{"compound": "SrMg9Ga3", "space_group": "C2/m", "system": "(001) surface, ending in half a plane of MgGa over 2 Mg", "method": "r2SCAN", "workfunction [eV]": 3.81}
{"compound": "Pb2ZrTiO6", "space_group": "R3m", "system": "Tl at the Pb position, position 3a, x/a = 0, y/b = 0, z/c = 0", "method": "r2SCAN with HSE06 band edges", "(1+/1-) charge transition level above the VBM [eV]": 0.90, "(1+/1-) charge transition level below the CBM [eV]": 2.98}
{"compound": "Ti2C", "space_group": "Fd-3m", "system": "dilute B solute on C's site", "method": "r2SCAN", "enthalpy of solution at saturation [eV]": 0.90, "change in volume on solute incorporation [Å³ per solute atom]": 2.4}
{"compound": "LaYBr6", "space_group": "C2/m", "method": "r2SCAN+rVV10", "area-normalized exfoliation energy [meV Å⁻²]": 11.6, "exfoliation energy E_exf [meV atom⁻¹]": 70, "ionisation energy of the monolayer [eV]": 7.57, "electron affinity of the monolayer [eV]": 3.55}
{"compound": "huntite-type NdFe3(BO3)4", "system": "(11-23) surface, outermost layer O, subsurface 2 O, O and Nd, from the bulk band edges", "method": "HSE06", "remark": "4f levels left out", "electron affinity [eV]": 4.01}
{"compound": "Y5ScN6", "space_group": "C2/m", "system": "C at the N position, 8j site at (0.24, 0.34, 0.75)", "method": "r2SCAN with HSE06 band edges", "(3+/1+) charge transition level above the VBM [eV]": 0.25, "(3+/1+) charge transition level below the CBM [eV]": 0.82, "(1+/0) charge transition level above the VBM [eV]": 0.41, "(1+/0) charge transition level below the CBM [eV]": 0.65, "(0/1-) charge transition level above the VBM [eV]": 0.77, "(0/1-) charge transition level below the CBM [eV]": 0.29}
{"compound": "Cs3TbF6", "space_group": "Fm-3m", "system": "(100) surface, ending in half a plane of Cs over F, from the bulk band edges", "method": "r2SCAN", "remark": "4f levels left out", "electron affinity [eV]": 0.27}
{"compound": "stannite Cu2CdGeSe4", "space_group": "I-42m", "system": "N at the Se position", "method": "r2SCAN with HSE06 band edges", "(0/1-) charge transition level above the VBM [eV]": 0.05, "(0/1-) charge transition level below the CBM [eV]": 0.80}
{"compound": "Co3B7O13Cl", "space_group": "R3c", "system": "(11-20) surface, ending in half a plane of O over B (out of B2O2), O, half a plane of Co2O2, half a plane of B, half a plane of Co2O2, O, BO2 (out of B2O2), half a plane of O and 4 O, from the bulk band edges", "method": "HSE06", "VBM depth below vacuum [eV]": 7.44}
{"compound": "chalcopyrite BeSiN2", "system": "interstitial N", "method": "HSE06", "(2+/1+) charge transition level above the VBM [eV]": 0.74, "(2+/1+) charge transition level below the CBM [eV]": 4.13, "(1+/0) charge transition level above the VBM [eV]": 2.37, "(1+/0) charge transition level below the CBM [eV]": 2.50, "(0/1-) charge transition level above the VBM [eV]": 3.67, "(0/1-) charge transition level below the CBM [eV]": 1.20}
{"compound": "HfTiO4", "space_group": "P2/c", "system": "missing Ti atom, at the allowed chemical potentials that minimize its formation energy", "method": "r2SCAN with HSE06 band edges", "formation energy in the -3 charge state with the Fermi level at the valence band maximum [eV]": 12.13, "formation energy in the -4 charge state with the Fermi level at the valence band maximum [eV]": 14.00}
{"compound": "PKU-5 (Al4B6O15)", "system": "N on O's site, site 9b at 0.15 0.12 0.86", "method": "HSE06", "remark": "further charges may be stable", "(0/1-) charge transition level above the VBM [eV]": 3.31, "(0/1-) charge transition level below the CBM [eV]": 4.45}
{"compound": "NiCu3", "space_group": "R-3m", "system": "(0001) surface, outermost layer Cu, subsurface Ni and, on the other side, outermost layer Cu, subsurface Cu and Ni", "method": "r2SCAN", "mean E_surf [J m⁻²]": 1.60, "half the trace of the mean surface stress tensor (tensile positive) [N/m]": 1.8}
{"compound": "Fe3N2", "space_group": "Pbcm", "system": "(010) surface, ending in half a plane of N over Fe2N", "method": "r2SCAN", "workfunction [eV]": 4.84}
{"compound": "CaAl2O(BO3)2", "space_group": "R-3c", "system": "Al on Ca's site", "method": "r2SCAN with HSE06 band edges", "no. of unpaired electrons for defect charge +1": 0.00, "no. of unpaired electrons for defect charge 0": 1, "no. of unpaired electrons for defect charge -1": 0.00}
{"compound": "Mn3Ni", "space_group": "P63/mmc", "system": "(10-10) surface, outermost layer 2 Mn, subsurface MnNi", "method": "r2SCAN", "workfunction [eV]": 4.31}
{"compound": "BaV8O21", "space_group": "P-1", "system": "missing O atom, 2i site, fractional coordinates 0.32, 0.69, 0.74, growth regime where this defect forms most readily", "method": "r2SCAN with HSE06 band edges", "remark": "further charges may be stable", "formation energy in the +2 charge state with the Fermi level at the valence band maximum [eV]": -3.54, "formation energy in the +1 charge state with the Fermi level at the valence band maximum [eV]": -1.32, "formation energy in the 0 charge state with the Fermi level at the valence band maximum [eV]": 1.05}
{"compound": "SrSeO3", "space_group": "Pnma", "system": "(100) surface, outermost layer O, subsurface Se", "method": "r2SCAN", "shift of the outer O atoms toward the vacuum, relative to the slab midplane [Å]": -0.19}
{"compound": "orthorhombic AgGaS2", "system": "Ga-on-Ag antisite, at the allowed chemical potentials that minimize its formation energy", "method": "r2SCAN with HSE06 band edges", "remark": "further charges may be stable", "formation energy (E_F = E_g/2) [eV]": 0.97}
{"compound": "Ba2CaB6O12", "space_group": "R-3c", "system": "(0001) surface, ending in Ba over B3O6, from the bulk band edges", "method": "r2SCAN", "VBM depth below vacuum [eV]": 5.74}
{"compound": "Gd2NiO4", "space_group": "I4/mmm", "system": "(110) surface, outermost layer half a plane of O, subsurface Gd2NiO2", "method": "r2SCAN+U", "calculated energy gap at the surface [eV]": 1.78}
{"compound": "La3YAl8", "space_group": "P3m1", "system": "(10-11) surface, ending in 2 Al over Al, 2 Al, La and YAl", "method": "r2SCAN", "workfunction [eV]": 4.16}
{"compound": "NbVO4", "space_group": "C2/m", "system": "(001) surface, outermost layer 2 O, subsurface V, from the bulk band edges", "method": "HSE06", "electron affinity [eV]": 3.20}
{"compound": "monoclinic HfO2", "system": "In at the Hf position next to Sc at the Hf position", "method": "PBE0", "(0/1-) charge transition level above the VBM [eV]": 0.97, "(1-/2-) charge transition level above the VBM [eV]": 1.30}